Calculated properties

| Formula | Case | Method | Remark | Result |
|---|---|---|---|---|
| Bi at the Mo(110)/bcc Ta(110) coincidence interface | solute on the most compressed Mo position, 1 solute per 0.63 nm² of interface area, 9:8 surface unit-cell matching, 19.5° relative rotation, Ta strains 1.1% and 1.1% | DFT-r2SCAN | not checked against measurements; an idealized interface, with no sites tried inside the Ta; an atom of the conductor has entered the other material | segregation energy from a substitutional site in bulk Mo (negative if bound) 0.02 eV |
| Na at the Σ5 (310)/[001] symmetric tilt GB in body-centred cubic Mo | 1 solute atom per 0.78 nm² | RPBE | the same calculation in r2SCAN missed its lab check | segregation energy from a substitutional site in bulk Mo (negative if bound) (most stable site) -0.62 eV |
| interfacial Zn in the Mo(110)/N-TiN(111) coincidence interface (N-terminated TiN) | solute replacing the most open Mo atom, one per 0.98 nm², 14:13 surface-cell coincidence, 0.8° rotation, strain on TiN 0.2% and -2.7% | DFT-r2SCAN | not checked against measurements; an idealized interface, with no sites tried inside the TiN | segregation energy from a substitutional site in bulk Mo (negative if bound) -0.19 eV |
| Pd impurity at the coincidence interface of (110)-oriented Mo and (0001)-oriented Ru | one solute atom per 1.05 nm², with Ru strained 3% and 0.9% to fit a 15:16 surface-cell match at 24.7° rotation | DFT-r2SCAN | not checked against measurements; an idealized interface, with no sites tried inside the Ru | segregation energy from a substitutional site in bulk Mo (negative if bound) (most stable site) -0.72 eV |
| Pd at the coincidence interface of Mo(110) with β-Si3N4(0001) | one solute atom per 1.05 nm², matched at 15:2 surface cells, rotated by 19.5°, Si3N4 strained by 3.6% and 1.5% | RPBE | not checked against measurements; an idealized interface, with no sites tried inside the Si3N4 | segregation energy from a substitutional site in bulk Mo (negative if bound) (most stable site) -1.58 eV |
| Sn at the coincidence interface of Mo(110) with two sheets of graphene | one solute atom per 1.12 nm², matched at 16:22 surface cells, rotated by 6.2°, graphene strained by -0.1% and -2.6% | RPBE+D4 | not checked against measurements; an idealized interface, with no sites tried inside the graphene; its dispersion energy is unsure; its electronic state is unsure | segregation energy from a substitutional site in bulk Mo (negative if bound) (most stable site) -1.75 eV |
| Mg at the Mo(110)/Si-terminated 3C-SiC(111) coincidence interface | solute at the most compressed of the Mo sites, 0.84 nm² of interface per solute, matching 6:5 surface unit cells, rotated 19.5°, SiC at 2.3% and 0.2% strain | DFT-r2SCAN | not checked against measurements; an idealized interface, with no sites tried inside the SiC | segregation energy from a substitutional site in bulk Mo (negative if bound) 0.23 eV |
| interfacial Co in the Mo(110)/N-TaN(0001) coincidence interface (N-terminated TaN, WC structure type) | 1 solute per 1.05 nm², 15:14 surface unit cell match, twist angle 0.4°, TaN strain 1.4% and -0.7% | RPBE | not checked against measurements; an idealized interface, with no sites tried inside the TaN | segregation energy from a substitutional site in bulk Mo (negative if bound) (most stable site) -0.38 eV |